r²SCAN+D3(BJ)-ATM gives Sr3Sc2O5Se (P4/mmm) (remark: without LO-TO splitting) a highest phonon wavenumber at q = 0 (without LO–TO splitting) of 751 1/cm. DFT (PBEsol) gives Cs2HfBr5I (I4mm) (uniaxial strain ε = +1% along [110]) (remark: without LO-TO splitting) a highest phonon wavenumber at q = 0 (without LO–TO splitting) of 195 1/cm. DFT (PBEsol) predicts that LaTaNbPt2 (I-4m2) (remark: without LO-TO splitting) has a highest phonon wavenumber at q = 0 (without LO–TO splitting) of 174 1/cm. MACE-MPA-0 (machine-learned potential) predicts that Mn2Fe2PdNi (P2/m) (remark: without LO-TO splitting) has a highest phonon wavenumber at q = 0 (without LO–TO splitting) of 250 1/cm.